DFT results

Within r2SCAN, CuSc6S4 [Cmcm] is found to have an electrons per atom (filled shells, Cu 3d) of 9.7, a band centre from the Fermi level (filled shells, Cu 3d) of -3.24 eV, an electrons per atom (filled shells, Sc 3d) of 2.0, a band centre from the Fermi level (filled shells, Sc 3d) of -2.70 eV, an electrons per atom (filled shells, S 3p) of 4.7 and a band centre from the Fermi level (filled shells, S 3p) of -5.56 eV. ThCr2Si2-type Co₂LaSi₂ [I4/mmm, tetragonal] was studied in r2SCAN, where its electrons per atom (filled shells, Si 3p) equals 2.9 and its band centre from the Fermi level (filled shells, Si 3p) equals -3.31 eV. Within r2SCAN, SnGa₃Ni₄La₂ [P4̄m2, tetragonal] is found to have an electrons per atom (filled shells, Sn 5p) of 2.8 and a band centre from the Fermi level (filled shells, Sn 5p) of -3.17 eV. Within r2SCAN, Zr3O3N2 [Cmcm] is found to have an electrons per atom (filled shells, Zr 4d) of 1.9, a band centre from the valence band top (filled shells, Zr 4d) of -3.22 eV, an electrons per atom (filled shells, O 2p) of 4.9, a band centre from the valence band top (filled shells, O 2p) of -3.25 eV, an electrons per atom (filled shells, N 2p) of 4.2 and a band centre from the valence band top (filled shells, N 2p) of -1.65 eV. Pd₄MnTi [C2/m, monoclinic] was studied in r2SCAN, where its electrons per atom (filled shells, Ti 3d) equals 2.7, its band centre from the Fermi level (filled shells, Ti 3d) equals -2.48 eV, its electrons per atom (filled shells, Mn 3d) equals 5.4, its band centre from the Fermi level (filled shells, Mn 3d) equals -3.13 eV, its electrons per atom (filled shells, Pd 4d) equals 9.3 and its band centre from the Fermi level (filled shells, Pd 4d) equals -3.15 eV. Al₃CoMg₃Ge₂ [P6̄2m, hexagonal] was studied in r2SCAN, where its electrons per atom (filled shells, Ge 4p) equals 3.6 and its band centre from the Fermi level (filled shells, Ge 4p) equals -2.93 eV. Sc3Au2Zn4 [C2/m] was studied in r2SCAN, where its electrons per atom (filled shells, Sc 3d) equals 2.1, its band centre from the Fermi level (filled shells, Sc 3d) equals -1.97 eV, its electrons per atom (filled shells, Au 5d) equals 9.6, its band centre from the Fermi level (filled shells, Au 5d) equals -5.14 eV, its electrons per atom (filled shells, Zn 3d) equals 10 and its band centre from the Fermi level (filled shells, Zn 3d) equals -7.41 eV. Within r²SCAN+rVV10, C₁₂H₂₀ClN₅ [P1̄, triclinic] is found to have an electrons per atom (filled shells, C 2p) of 2.8, a band centre from the valence band top (filled shells, C 2p) of -4.97 eV, an electrons per atom (filled shells, H 1s) of 0.7, a band centre from the valence band top (filled shells, H 1s) of -5.00 eV, an electrons per atom (filled shells, N 2p) of 3.6 and a band centre from the valence band top (filled shells, N 2p) of -3.91 eV. Within r²SCAN+rVV10, C₁₀H₂₁ClN₂O [P2₁, monoclinic] is found to have an electrons per atom (filled shells, N 2p) of 3.3, a band centre from the valence band top (filled shells, N 2p) of -6.50 eV, an electrons per atom (filled shells, Cl 3p) of 5.7 and a band centre from the valence band top (filled shells, Cl 3p) of -0.96 eV. TaNbCAs [P-3m1] was studied in r2SCAN, where its electrons per atom (filled shells, As 4s) equals 1.5, its band centre from the Fermi level (filled shells, As 4s) equals -12.19 eV, its electrons per atom (filled shells, As 4p) equals 3.6 and its band centre from the Fermi level (filled shells, As 4p) equals -4.24 eV. Li6Sr3Nb2O11 [Pmma] was studied in r2SCAN, where its electrons per atom (filled shells, Nb 4d) equals 2.6, its band centre from the valence band top (filled shells, Nb 4d) equals -3.41 eV, its electrons per atom (filled shells, O 2p) equals 5.2 and its band centre from the valence band top (filled shells, O 2p) equals -1.88 eV. Within r²SCAN+rVV10, AuYBaSe₃ [Pnma, orthorhombic] is found to have an electrons per atom (filled shells, Ba 5p) of 6.0, a band centre from the valence band top (filled shells, Ba 5p) of -13.10 eV, an electrons per atom (filled shells, Y 4d) of 1.9, an electrons per atom (filled shells, Au 5d) of 9.7, a band centre from the valence band top (filled shells, Au 5d) of -3.85 eV and an electrons per atom (filled shells, Se 4p) of 4.9. Within r2SCAN, V8Al4C3N [P-3m1] is found to have an electrons per atom (filled shells, N 2p) of 4.1 and a band centre from the Fermi level (filled shells, N 2p) of -6.62 eV. Within r²SCAN+rVV10, TiCs₃Br₇ [P4/mbm, tetragonal] is found to have an electrons per atom (filled shells, Cs 5p) of 6.0, a band centre from the valence band top (filled shells, Cs 5p) of -6.74 eV, an electrons per atom (filled shells, Ti 3d) of 2.5, an electrons per atom (filled shells, Br 4p) of 5.5 and a band centre from the valence band top (filled shells, Br 4p) of -1.45 eV. C₃₀H₂₂N₄O₈ [P1̄, triclinic] was studied in r²SCAN+rVV10, where its electrons per atom (filled shells, C 2p) equals 2.6, its band centre from the valence band top (filled shells, C 2p) equals -4.98 eV, its electrons per atom (filled shells, H 1s) equals 0.6, its band centre from the valence band top (filled shells, H 1s) equals -6.18 eV, its electrons per atom (filled shells, O 2p) equals 4.7 and its band centre from the valence band top (filled shells, O 2p) equals -3.00 eV. Within r2SCAN, Sr2YPt4Ge3 [P-4m2] is found to have an electrons per atom (filled shells, Ge 4p) of 3.1 and a band centre from the Fermi level (filled shells, Ge 4p) of -3.50 eV. Within r2SCAN, Y₄LaCa [C2/m, monoclinic] is found to have an electrons per atom (filled shells, La 5d) of 2.6, a band centre from the Fermi level (filled shells, La 5d) of -0.93 eV, an electrons per atom (filled shells, La 4f) of 0.1, a band centre from the Fermi level (filled shells, La 4f) of -0.58 eV, an electrons per atom (filled shells, Y 4d) of 2.0 and a band centre from the Fermi level (filled shells, Y 4d) of -0.92 eV. Within r2SCAN, Hf₄AlN₂S [P6̄m2, hexagonal] is found to have an electrons per atom (filled shells, Al 3p) of 2.2, a band centre from the Fermi level (filled shells, Al 3p) of -2.87 eV, an electrons per atom (filled shells, Hf 5d) of 2.8, a band centre from the Fermi level (filled shells, Hf 5d) of -3.64 eV, an electrons per atom (filled shells, N 2p) of 4.0 and a band centre from the Fermi level (filled shells, N 2p) of -6.13 eV. Within r²SCAN+U, Mo₂P₄O₁₅ [P2₁, monoclinic] is found to have an electrons per atom (filled shells, Mo 4d) of 3.5, a band centre from the valence band top (filled shells, Mo 4d) of -4.39 eV, an electrons per atom (filled shells, P 3p) of 1.0, a band centre from the valence band top (filled shells, P 3p) of -6.45 eV, an electrons per atom (filled shells, O 2p) of 4.9 and a band centre from the valence band top (filled shells, O 2p) of -3.94 eV. Within r2SCAN, InPd₁₄Mg [P4/mmm, tetragonal] is found to have an electrons per atom (filled shells, Pd 4d) of 9.3, a band centre from the Fermi level (filled shells, Pd 4d) of -2.49 eV, an electrons per atom (filled shells, In 5s) of 1.1, a band centre from the Fermi level (filled shells, In 5s) of -6.49 eV, an electrons per atom (filled shells, In 5p) of 2.0 and a band centre from the Fermi level (filled shells, In 5p) of -3.78 eV. Within r²SCAN+rVV10, WNb₂TaTe₈ [Imm2, orthorhombic] is found to have an electrons per atom (filled shells, Ta 5d) of 4.1, a band centre from the Fermi level (filled shells, Ta 5d) of -2.41 eV, an electrons per atom (filled shells, Nb 4d) of 4.3, a band centre from the Fermi level (filled shells, Nb 4d) of -2.34 eV, an electrons per atom (filled shells, W 5d) of 5.1 and a band centre from the Fermi level (filled shells, W 5d) of -2.45 eV. Ni₉MnLa₂ [P4/mmm, tetragonal] was studied in r2SCAN, where its electrons per atom (filled shells, La 5d) equals 2.9, its band centre from the Fermi level (filled shells, La 5d) equals -2.83 eV, its electrons per atom (filled shells, La 4f) equals 0.3, its band centre from the Fermi level (filled shells, La 4f) equals -1.73 eV, its electrons per atom (filled shells, Mn 3d) equals 5.6 and its band centre from the Fermi level (filled shells, Mn 3d) equals -2.65 eV. Within r²SCAN+rVV10, GdEuSe₂ [R3̄m, rhombohedral] is found to have an electrons per atom (filled shells, Eu 5d) of 1.6, an electrons per atom (filled shells, Eu 4f) of 6.9, a band centre from the Fermi level (filled shells, Eu 4f) of -0.64 eV, an electrons per atom (filled shells, Gd 5d) of 2.1, an electrons per atom (filled shells, Gd 4f) of 7.1 and a band centre from the Fermi level (filled shells, Gd 4f) of -6.32 eV. Within r2SCAN, InPd₁₄Y [P4/mmm, tetragonal] is found to have an electrons per atom (filled shells, In 5p) of 1.9 and a band centre from the Fermi level (filled shells, In 5p) of -3.64 eV. Ba3Pd7B2 [R-3m] was studied in r2SCAN, where its electrons per atom (filled shells, Ba 5p) equals 5.9, its band centre from the Fermi level (filled shells, Ba 5p) equals -13.90 eV, its electrons per atom (filled shells, Pd 4d) equals 9.3, its band centre from the Fermi level (filled shells, Pd 4d) equals -3.25 eV, its electrons per atom (filled shells, B 2p) equals 2.5 and its band centre from the Fermi level (filled shells, B 2p) equals -4.17 eV. Ag₂YGeSe₄ [Cm, monoclinic] was studied in r2SCAN, where its electrons per atom (filled shells, Se 4p) equals 4.7 and its band centre from the Fermi level (filled shells, Se 4p) equals -2.85 eV. Ir₃Rh₃W₂ [Amm2, orthorhombic] was studied in r2SCAN, where its electrons per atom (filled shells, W 5d) equals 4.8, its band centre from the Fermi level (filled shells, W 5d) equals -3.83 eV, its electrons per atom (filled shells, Rh 4d) equals 8.2, its band centre from the Fermi level (filled shells, Rh 4d) equals -3.56 eV, its electrons per atom (filled shells, Ir 5d) equals 7.8 and its band centre from the Fermi level (filled shells, Ir 5d) equals -4.10 eV. PuCr₂Tl₃Se₆ [C2/m, monoclinic] was studied in r²SCAN+rVV10, where its electrons per atom (filled shells, Tl 6s) equals 1.8, its band centre from the Fermi level (filled shells, Tl 6s) equals -5.42 eV, its electrons per atom (filled shells, Tl 6p) equals 1.0, its electrons per atom (filled shells, Cr 3d) equals 4.7, its band centre from the Fermi level (filled shells, Cr 3d) equals -2.66 eV and its electrons per atom (filled shells, Pu 6d) equals 2.1. In₃LaCa₂ [Cmmm, orthorhombic] was studied in r2SCAN, where its electrons per atom (filled shells, La 5d) equals 2.3, its band centre from the Fermi level (filled shells, La 5d) equals -1.89 eV, its electrons per atom (filled shells, La 4f) equals 0.1, its band centre from the Fermi level (filled shells, La 4f) equals -1.02 eV, its electrons per atom (filled shells, In 5s) equals 1.4 and its band centre from the Fermi level (filled shells, In 5s) equals -5.38 eV. Within r²SCAN+U, LiCaCu2Cl6 [P-1] is found to have an electrons per atom (filled shells, Cu 3d) of 9.6, a band centre from the valence band top (filled shells, Cu 3d) of -2.40 eV, an electrons per atom (filled shells, Cl 3p) of 5.7 and a band centre from the valence band top (filled shells, Cl 3p) of -2.60 eV. Within r2SCAN, Fe₄ScAs₁₂ [Im3̄, cubic] is found to have an electrons per atom (filled shells, As 4p) of 3.4 and a band centre from the Fermi level (filled shells, As 4p) of -3.52 eV. PdMgO₃ [R3c, rhombohedral] was studied in r2SCAN, where its electrons per atom (filled shells, Pd 4d) equals 7.9, its band centre from the valence band top (filled shells, Pd 4d) equals -3.64 eV, its electrons per atom (filled shells, O 2p) equals 5.0 and its band centre from the valence band top (filled shells, O 2p) equals -2.81 eV.